- Pt4GeSi3 (Pm), Al substituting for Si (site 2 of 3), 1 in 12: GGA-PBEsol substitution energy E_sub -0.8 eV
- Pb2SnSe3 (P-3m1), Bi substituting for Sn, 1 in 4: SevenNet-l3i5 (machine-learned potential) substitution energy E_sub 0.4 eV
- gallium aluminum phosphide GaAlP2 (P-4m2), substitutional Si impurity at the Ga site, substitution level 1/8: revPBE+D3(BJ) (remark: doubtful: it includes the strain energy of another functional's geometry) substitution energy E_sub 1.3 eV
- C15 CaIr2 (Fd-3m), Pt substituting for Ir, 1 in 16: PET-OMat-S (machine-learned potential) substitution energy E_sub -0.7 eV
- 4H-silicon carbide, substitutional P impurity at the Si site (site 1 of 2), substitution level 1/16: r2SCAN+D3(BJ) (remark: doubtful: it includes the strain energy of another functional's geometry) substitution energy E_sub 2.3 eV
- Hf1 S4 Si4 Zr3 (I4mm), substitutional N impurity at the S site (next to 5 Zr), substitution level 1/8: r²SCAN (remark: doubtful) substitution energy E_sub 1.9 eV
- Co2 Ge1 Ni2 Si7 (Fmm2), substitutional As impurity at the Si site (site 1 of 5), substitution level 1/14: DFT-LDA (remark: doubtful: it includes the strain energy of another functional's geometry) substitution energy E_sub 0.9 eV
- vanadium diselenide (VSe2) (P-3m1), substitutional As impurity at the Se site, substitution level 1/18: PBE+D3(BJ) substitution energy E_sub 1.0 eV
- pyrite-type osmium diselenide, substitutional S impurity at the Se site, substitution level 1/16: MACE-MPA-0 (machine-learned potential) substitution energy E_sub -0.1 eV
- zinc-blende ZnS (F-43m), substitutional Se impurity at the S site, substitution level 1/16: DFT-LDA (remark: doubtful) substitution energy E_sub 0.6 eV
- Ge1 Si3 (P2/m), substitutional Al impurity at the Si site (next to 1 Ge and 3 Si), substitution level 1/24: r²SCAN substitution energy E_sub 0.8 eV
- Br1 Cl1 Cs2 (R-3m), substitutional Se impurity at the Br site, substitution level 1/7: GGA-PBE substitution energy E_sub 3.0 eV
- dizirconium silicide (Zr2Si) (I4/mcm), substitutional Ga impurity at the Si site, substitution level 1/8: GGA-PBEsol substitution energy E_sub 1.0 eV
- Mo1 S3 Ta1 Te1 (P3m1), substitutional In impurity at the Ta site, substitution level 1/4: PBE+D3(BJ) substitution energy E_sub 3.8 eV
- scandium aluminate (ScAlO3) (R32), substitutional Zn impurity at the Al site, substitution level 1/8: GGA-PBE substitution energy E_sub 5.6 eV
- theta-CuGa2 (P4/mmm), Si substituting for Ga, 1 in 16: GGA-PBEsol substitution energy E_sub 0.4 eV
- S2 Te2 V1 W1 (P-6m2), substitutional Nb impurity at the vanadium site, substitution level 1/4: MACE-MPA-0 (machine-learned potential) (remark: doubtful: it includes the strain energy of another functional's geometry) substitution energy E_sub 0.1 eV
- AlB2-type vanadium diboride (P6/mmm), substitutional O impurity at the B site, substitution level 1/16: GGA-PBE (remark: doubtful: it includes the strain energy of another functional's geometry) substitution energy E_sub 2.2 eV
- C1 N1 Nb2 (P-3m1), substitutional Ta impurity at the Nb site, +2% biaxial strain in the (0001) plane, 1/18 doping: GGA-PBEsol substitution energy E_sub 0.1 eV
- Ge3 N8 Si3 (C2), substitutional Sb impurity at the Ge site (site 2 of 2), substitution level 1/6: DFT-LDA substitution energy E_sub 3.9 eV
- calcium indium silicide CaIn2Si2 (P2), substitutional Sb impurity at the Si site (5-fold site), substitution level 1/12: SevenNet-l3i5 (machine-learned potential) substitution energy E_sub -0.8 eV
- Ti-Re-Ru compound Ti2ReRu (Fm-3m), substitutional Cr impurity at the Re site, substitution level 1/8: PET-OMat-S (machine-learned potential) substitution energy E_sub 0.9 eV
- PTO (PbTiO3) (Pmm2), substitutional P impurity at the O site (site 1 of 3), +0.75% biaxial strain in the (100) plane, 1/18 doping: GGA-PBEsol substitution energy E_sub 6.3 eV
- indium aluminum phosphide In4AlP5 (Cm), substitutional Cd impurity at the In site (site 2 of 4), substitution level 1/12: PET-OMat-S (machine-learned potential) substitution energy E_sub 0.8 eV
- zirconium titanium nitride ZrTiN2 (R-3m), substitutional Sn impurity at the Ti site, substitution level 1/7: MACE-MPA-0 (machine-learned potential) substitution energy E_sub 5.9 eV
- Ga2 In2 S3 Se1 (P3m1), substitutional Cl impurity at the S site (site 3 of 3), substitution level 1/12: PBE+D3(BJ) substitution energy E_sub 0.6 eV
- vanadium titanium silicide VTiSi2 (Cmmm), substitutional Hf impurity at the vanadium site, substitution level 1/8: GGA-PBEsol substitution energy E_sub 0.0 eV
- indium aluminum nitride In5AlN6 (P3m1), substitutional Sn impurity at the In site (site 1 of 5), substitution level 1/15: rSCAN (remark: doubtful: it includes the strain energy of another functional's geometry) substitution energy E_sub 0.5 eV
- Ge1 O8 Si3 (Cmmm), substitutional Al impurity at the Si site (site 2 of 2), substitution level 1/6: PET-OMat-S (machine-learned potential) substitution energy E_sub 0.9 eV
- HfSnS2Te2 (P3m1), Bi substituting for Sn, under -0.5% of biaxial strain in the (0001) plane, 1 in 4: MACE-MPA-0 (machine-learned potential) (remark: doubtful: it includes the strain energy of another functional's geometry) substitution energy E_sub 0.5 eV
- magnesium zinc oxide MgZnO2 (Ama2), substitutional Ga impurity at the Zn site (site 1 of 2), substitution level 1/8: DFT-LDA (remark: doubtful: it includes the strain energy of another functional's geometry) substitution energy E_sub 0.0 eV
- Ta2WRu (P4/mmm), Hf substituting for Ta, 1 in 16: r²SCAN substitution energy E_sub -0.2 eV